Relaxed structures from a DFT study of the etch step (*CH2)SiF(CH3)2 + H2O(g) → *CH3 + SiF(CH3)2(OH)(g) (H2O breaking the last Si-C back bond) on α-cristobalite SiO2(101) with 4.9 single silanols per nm²

They can include metastable forms, forms that only their symmetry keeps from distorting, and reference structures, such as a clean host or a free molecule. Many lattices were held, and may come from another functional. Learned potentials proposed many of the starting structures, and made any amorphous part.

A slab (3 C, 1 F, 25 H, 64 O and 33 Si atoms), relaxed in r2SCAN+rVV10 with the first 40 atoms held:
126
Lattice="12.8567 0 0 -2.0524 12.6918 0 0 0 25" pbc="T T F"
H 7.08 2.814 6
H 3.353 5.987 6
H -0.375 9.16 6
H 8.755 12.333 6
H 1.73 0.184 6.474
H 10.859 3.357 6.474
H 7.132 6.53 6.474
H 3.405 9.703 6.474
O 5.86 1.102 7.332
O 2.133 4.275 7.332
O 11.262 7.448 7.332
O 7.535 10.621 7.332
Si 6.589 2.542 7.355
Si 2.862 5.715 7.355
Si -0.866 8.888 7.355
Si 8.264 12.061 7.355
Si 2.254 0.295 7.843
O 9.267 0.518 7.774
Si 11.383 3.467 7.843
O 5.539 3.691 7.774
Si 7.656 6.64 7.843
O 1.812 6.864 7.774
Si 3.929 9.813 7.843
O 10.941 10.037 7.774
O 0 2.816 7.898
O 9.129 5.989 7.898
O 5.402 9.162 7.898
O 1.675 12.335 7.898
Si 5.232 0.017 8.345
O 2.383 1.84 8.29
Si 1.505 3.19 8.345
O 11.512 5.013 8.29
Si 10.634 6.363 8.345
O 7.785 8.186 8.29
Si 6.907 9.536 8.345
O 4.058 11.358 8.29
O 7.806 2.577 8.414
O 4.078 5.75 8.414
O 0.351 8.923 8.414
O 9.481 12.096 8.414
Si 9.099 1.721 8.837
O 10.41 2.668 8.869
Si 5.381 4.891 8.852
O 6.681 5.85 8.864
Si 1.651 8.066 8.86
O 2.955 9.02 8.866
Si 10.776 11.239 8.851
O -0.773 12.188 8.869
O 5.27 0.636 9.832
O 1.559 3.808 9.836
O 10.684 7.009 9.821
O 6.924 10.178 9.828
O 8.832 1.134 10.315
O 5.222 4.295 10.345
O 10.538 10.678 10.35
O 1.464 7.515 10.369
O 9.283 5.301 11.224
Si 4.659 0.412 11.304
O 0.188 2.127 11.304
Si 0.95 3.553 11.306
Si 10.045 6.728 11.268
O 5.515 8.508 11.27
Si 6.284 9.929 11.286
O 1.806 11.694 11.332
O 3.648 1.627 11.632
O -0.088 4.748 11.634
O 9.013 7.921 11.622
O 5.276 11.125 11.671
O 10.914 0.644 11.841
Si 9.448 1.312 11.791
Si 5.74 4.515 11.866
Si 1.964 7.695 11.905
Si 11.08 10.844 11.864
O -0.305 10.207 11.979
O 7.215 3.896 12.099
O 3.441 7.077 12.097
O 9.599 2.865 12.206
O 5.85 6.085 12.214
Si 12.396 1.073 12.34
Si 8.767 4.245 12.347
O 2.056 9.25 12.339
O -1.655 12.387 12.333
O 5.854 0.452 12.399
O 2.107 3.575 12.433
O 11.208 6.748 12.391
Si 4.986 7.44 12.377
O 7.481 9.944 12.386
Si 1.207 10.621 12.394
Si 8.778 9.053 12.749
O 8.494 0.522 12.837
Si 3.448 2.741 12.8
O 4.715 3.749 12.847
Si -0.332 5.881 12.765
Si 5.103 12.266 12.823
O 0.934 6.88 12.855
O 10.052 10.058 12.857
O 12.382 1.773 13.804
O 9.003 4.891 13.825
O 5.16 8.051 13.869
O 1.317 11.214 13.901
H 9.92 4.877 14.14
H 1.032 12.122 14.058
O 3.22 2.024 14.229
O -0.708 5.168 14.182
H 6.063 8.119 14.205
O 8.427 8.371 14.185
H 8.013 12.387 14.166
H -0.294 4.316 14.368
H 8.81 7.507 14.376
H 9.247 11.523 14.427
H 11.933 1.203 14.457
H 4.047 10.873 14.485
C 4.895 11.571 14.503
H 4.003 1.78 14.744
H 5.785 10.969 14.739
O 8.768 12.292 14.765
H 8.176 1.899 15.159
F 5.345 0.931 15.551
Si 6.689 0.075 15.905
C 8.055 1.311 16.073
H 9.008 0.814 16.279
H 7.852 2.004 16.895
H 3.382 11.229 17.351
C 4.261 11.868 17.478
H 5.097 11.227 17.772
H 4.063 12.56 18.301

A slab (3 C, 1 F, 25 H, 64 O and 33 Si atoms), relaxed in r2SCAN+rVV10 with the first 40 atoms held:
126
Lattice="12.8567 0 0 -2.0524 12.6918 0 0 0 25" pbc="T T F"
H 7.08 2.814 6
H 3.353 5.987 6
H -0.375 9.16 6
H 8.755 12.333 6
H 1.73 0.184 6.474
H 10.859 3.357 6.474
H 7.132 6.53 6.474
H 3.405 9.703 6.474
O 5.86 1.102 7.332
O 2.133 4.275 7.332
O 11.262 7.448 7.332
O 7.535 10.621 7.332
Si 6.589 2.542 7.355
Si 2.862 5.715 7.355
Si -0.866 8.888 7.355
Si 8.264 12.061 7.355
Si 2.254 0.295 7.843
O 9.267 0.518 7.774
Si 11.383 3.467 7.843
O 5.539 3.691 7.774
Si 7.656 6.64 7.843
O 1.812 6.864 7.774
Si 3.929 9.813 7.843
O 10.941 10.037 7.774
O 0 2.816 7.898
O 9.129 5.989 7.898
O 5.402 9.162 7.898
O 1.675 12.335 7.898
Si 5.232 0.017 8.345
O 2.383 1.84 8.29
Si 1.505 3.19 8.345
O 11.512 5.013 8.29
Si 10.634 6.363 8.345
O 7.785 8.186 8.29
Si 6.907 9.536 8.345
O 4.058 11.358 8.29
O 7.806 2.577 8.414
O 4.078 5.75 8.414
O 0.351 8.923 8.414
O 9.481 12.096 8.414
Si 9.11 1.723 8.841
Si 10.775 11.235 8.849
O 10.41 2.678 8.865
Si 5.379 4.892 8.853
O 6.68 5.849 8.864
Si 1.651 8.065 8.856
O 2.954 9.022 8.865
O -0.775 12.188 8.868
O 5.238 0.629 9.843
O 1.531 3.833 9.824
O 10.673 7.02 9.815
O 6.914 10.177 9.827
O 8.942 1.138 10.336
O 5.207 4.299 10.348
O 10.523 10.641 10.327
O 1.466 7.489 10.354
O 9.215 5.354 11.208
Si 4.628 0.409 11.321
O 0.165 2.143 11.286
Si 0.901 3.586 11.283
Si 10.002 6.768 11.253
O 5.492 8.538 11.294
Si 6.282 9.95 11.293
O 1.791 11.69 11.373
O -0.145 4.766 11.628
O 8.979 7.965 11.596
O 3.622 1.626 11.674
O 5.287 11.167 11.66
Si 9.472 1.384 11.841
Si 11.082 10.805 11.836
Si 5.714 4.528 11.872
Si 1.962 7.688 11.886
O -0.312 10.141 11.933
O 10.929 0.741 12.098
O 7.185 3.904 12.114
O 3.433 7.061 12.1
O 9.599 2.949 12.205
O 5.835 6.097 12.218
O -1.61 12.37 12.212
Si 8.729 4.303 12.348
O 2.076 9.246 12.288
O 5.816 0.443 12.423
Si 12.487 1.059 12.367
O 2.075 3.639 12.392
O 11.164 6.774 12.379
Si 4.97 7.454 12.388
O 7.47 9.975 12.393
Si 1.173 10.585 12.393
Si -0.373 5.919 12.749
O 8.435 0.63 12.826
Si 3.39 2.783 12.789
O 0.913 6.892 12.832
Si 8.767 9.081 12.754
O 10.06 10.05 12.839
Si 5.109 12.3 12.814
O 4.68 3.759 12.852
O 8.954 4.975 13.816
O -0.178 1.649 13.88
O 5.13 8.055 13.886
O 1.07 11.14 13.902
H 0.731 1.638 14.217
O 3.012 2.157 14.238
H 9.856 4.92 14.165
O -0.751 5.243 14.184
H 6.033 8.163 14.214
O 8.409 8.358 14.167
H 8.763 7.474 14.318
H 1.744 11.68 14.331
H 6.675 2.298 14.432
H 9.65 0.56 14.507
H -0.214 4.507 14.493
H 4.328 10.758 14.548
C 4.961 11.655 14.523
H 3.636 1.563 14.68
H 5.957 11.341 14.863
H 11 0.969 15.08
O 10.101 0.729 15.343
F 4.712 0.227 15.386
C 6.902 1.949 15.444
H 7.985 2.022 15.594
Si 6.335 0.214 15.724
H 6.417 2.629 16.152
C 4.441 12.346 17.476
H 4.054 11.332 17.608
H 5.497 12.343 17.764
H 5.961 0.319 18.161

A slab (3 C, 1 F, 25 H, 64 O and 33 Si atoms), relaxed in r2SCAN+rVV10 with the first 40 atoms held:
126
Lattice="12.8567 0 0 -2.0524 12.6918 0 0 0 25" pbc="T T F"
H 7.08 2.814 6
H 3.353 5.987 6
H -0.375 9.16 6
H 8.755 12.333 6
H 1.73 0.184 6.474
H 10.859 3.357 6.474
H 7.132 6.53 6.474
H 3.405 9.703 6.474
O 5.86 1.102 7.332
O 2.133 4.275 7.332
O 11.262 7.448 7.332
O 7.535 10.621 7.332
Si 6.589 2.542 7.355
Si 2.862 5.715 7.355
Si -0.866 8.888 7.355
Si 8.264 12.061 7.355
Si 2.254 0.295 7.843
O 9.267 0.518 7.774
Si 11.383 3.467 7.843
O 5.539 3.691 7.774
Si 7.656 6.64 7.843
O 1.812 6.864 7.774
Si 3.929 9.813 7.843
O 10.941 10.037 7.774
O 0 2.816 7.898
O 9.129 5.989 7.898
O 5.402 9.162 7.898
O 1.675 12.335 7.898
Si 5.232 0.017 8.345
O 2.383 1.84 8.29
Si 1.505 3.19 8.345
O 11.512 5.013 8.29
Si 10.634 6.363 8.345
O 7.785 8.186 8.29
Si 6.907 9.536 8.345
O 4.058 11.358 8.29
O 7.806 2.577 8.414
O 4.078 5.75 8.414
O 0.351 8.923 8.414
O 9.481 12.096 8.414
Si 9.11 1.723 8.841
Si 10.775 11.235 8.848
O 10.41 2.678 8.866
Si 5.38 4.892 8.852
O 6.68 5.849 8.865
Si 1.651 8.065 8.856
O 2.953 9.022 8.865
O -0.774 12.188 8.868
O 5.238 0.627 9.844
O 1.529 3.831 9.825
O 10.674 7.023 9.813
O 6.913 10.178 9.828
O 8.943 1.138 10.336
O 5.209 4.297 10.347
O 10.521 10.643 10.327
O 1.467 7.488 10.353
O 9.212 5.358 11.203
Si 4.625 0.411 11.322
O 0.163 2.143 11.293
Si 0.899 3.586 11.285
Si 10.001 6.771 11.25
O 5.482 8.547 11.296
Si 6.279 9.955 11.294
O 1.787 11.692 11.377
O -0.148 4.766 11.63
O 8.977 7.968 11.591
O 3.622 1.631 11.671
O 5.291 11.178 11.664
Si 9.471 1.388 11.841
Si 11.08 10.806 11.836
Si 5.716 4.531 11.87
Si 1.96 7.687 11.887
O -0.314 10.14 11.932
O 10.926 0.742 12.103
O 7.186 3.908 12.117
O 3.43 7.061 12.107
O 9.603 2.955 12.195
O 5.835 6.102 12.207
O -1.614 12.37 12.216
Si 8.732 4.308 12.345
O 2.074 9.246 12.287
O 5.811 0.446 12.427
Si 12.484 1.06 12.373
O 2.075 3.642 12.393
O 11.162 6.777 12.377
Si 4.969 7.456 12.387
O 7.466 9.974 12.394
Si 1.17 10.584 12.393
Si -0.377 5.92 12.749
O 8.429 0.648 12.83
Si 3.392 2.788 12.787
O 0.91 6.892 12.833
Si 8.765 9.081 12.751
O 10.058 10.05 12.837
Si 5.109 12.311 12.817
O 4.681 3.764 12.85
O 8.964 4.977 13.812
O -0.185 1.648 13.887
O 5.138 8.048 13.887
O 1.065 11.133 13.905
H 0.725 1.645 14.221
O 3.017 2.159 14.236
H 9.868 4.92 14.157
O -0.759 5.245 14.183
H 6.043 8.158 14.209
O 8.409 8.356 14.163
H 8.77 7.475 14.317
H 1.739 11.672 14.335
H 9.618 0.619 14.533
H 6.651 2.306 14.483
H -0.23 4.504 14.492
H 4.347 10.754 14.547
C 4.965 11.662 14.526
H 3.637 1.557 14.673
H 5.965 11.363 14.867
H 10.974 0.996 15.114
F 4.697 0.205 15.389
O 10.071 0.767 15.372
C 6.865 1.946 15.494
Si 6.317 0.2 15.737
H 7.943 2.033 15.662
H 6.357 2.609 16.201
C 4.407 12.308 17.483
H 3.997 11.301 17.602
H 5.462 12.279 17.773
H 5.94 0.285 18.173

A slab (1 C, 18 H, 63 O and 32 Si atoms), relaxed in r2SCAN+rVV10 with the first 40 atoms held:
114
Lattice="12.8567 0 0 -2.0524 12.6918 0 0 0 25" pbc="T T F"
H 7.08 2.814 6
H 3.353 5.987 6
H -0.375 9.16 6
H 8.755 12.333 6
H 1.73 0.184 6.474
H 10.859 3.357 6.474
H 7.132 6.53 6.474
H 3.405 9.703 6.474
O 5.86 1.102 7.332
O 2.133 4.275 7.332
O 11.262 7.448 7.332
O 7.535 10.621 7.332
Si 6.589 2.542 7.355
Si 2.862 5.715 7.355
Si -0.866 8.888 7.355
Si 8.264 12.061 7.355
Si 2.254 0.295 7.843
O 9.267 0.518 7.774
Si 11.383 3.467 7.843
O 5.539 3.691 7.774
Si 7.656 6.64 7.843
O 1.812 6.864 7.774
Si 3.929 9.813 7.843
O 10.941 10.037 7.774
O 0 2.816 7.898
O 9.129 5.989 7.898
O 5.402 9.162 7.898
O 1.675 12.335 7.898
Si 5.232 0.017 8.345
O 2.383 1.84 8.29
Si 1.505 3.19 8.345
O 11.512 5.013 8.29
Si 10.634 6.363 8.345
O 7.785 8.186 8.29
Si 6.907 9.536 8.345
O 4.058 11.358 8.29
O 7.806 2.577 8.414
O 4.078 5.75 8.414
O 0.351 8.923 8.414
O 9.481 12.096 8.414
Si 9.107 1.721 8.848
Si 5.38 4.892 8.849
O 10.409 2.676 8.864
O 6.68 5.849 8.866
Si 1.651 8.066 8.858
O 2.955 9.02 8.867
Si 10.776 11.239 8.85
O -0.772 12.188 8.868
O 5.262 0.631 9.838
O 1.544 3.817 9.832
O 10.673 7.017 9.817
O 6.906 10.172 9.83
O 8.918 1.146 10.342
O 5.2 4.292 10.34
O 10.525 10.68 10.344
O 1.454 7.505 10.362
O 0.119 2.104 11.226
O 9.213 5.337 11.199
Si 4.621 0.38 11.294
Si 0.882 3.533 11.271
Si 10.001 6.751 11.252
O 5.468 8.537 11.293
Si 6.261 9.95 11.293
O 1.766 11.665 11.292
O 3.587 1.591 11.61
O -0.15 4.724 11.618
O 8.978 7.947 11.6
O 5.271 11.167 11.662
Si 9.42 1.368 11.864
Si 5.702 4.526 11.862
Si 1.933 7.678 11.904
Si 11.059 10.83 11.863
O -0.329 10.183 11.972
O 10.883 0.717 12.083
O 7.171 3.908 12.118
O 3.409 7.063 12.112
O 9.579 2.937 12.224
O 5.807 6.092 12.212
Si 8.719 4.297 12.345
O 2.025 9.231 12.343
O -1.648 12.386 12.303
O 5.765 0.419 12.431
Si 12.424 1.076 12.358
O 2.035 3.533 12.411
O 11.163 6.744 12.377
Si 4.949 7.454 12.389
O 7.452 9.953 12.391
Si 1.18 10.604 12.376
Si 3.401 2.731 12.74
Si -0.384 5.868 12.745
O 8.366 0.643 12.836
O 4.653 3.745 12.827
O 0.895 6.851 12.835
Si 8.751 9.066 12.752
O 10.038 10.045 12.843
Si 5.066 12.288 12.835
O -0.254 1.79 13.82
O 8.942 4.991 13.806
O 5.119 8.036 13.891
O 1.293 11.223 13.872
H 1.108 12.16 13.996
H 9.853 4.966 14.138
H 0.603 1.672 14.246
O 3.172 1.982 14.181
O -0.756 5.148 14.162
H 6.022 8.171 14.208
O 8.404 8.34 14.167
H -0.428 4.25 14.289
H 8.717 7.436 14.288
H 4.073 10.82 14.521
C 4.893 11.543 14.498
H 5.813 11.028 14.785
H 3.815 2.157 14.872
H 4.692 12.315 15.246

A free molecule (2 C, 1 F, 7 H, 1 O and 1 Si atoms), relaxed in r2SCAN+rVV10:
12
pbc="F F F"
Si -0.111 -0.402 -0.266
C 0.322 -0.707 1.497
H 1.238 -0.184 1.779
H -0.479 -0.374 2.162
H 0.48 -1.775 1.669
C -0.496 1.362 -0.675
H -0.737 1.479 -1.736
H -1.358 1.715 -0.103
H 0.351 2.015 -0.448
F -1.436 -1.24 -0.611
O 1.131 -0.991 -1.157
H 1.095 -0.898 -2.111
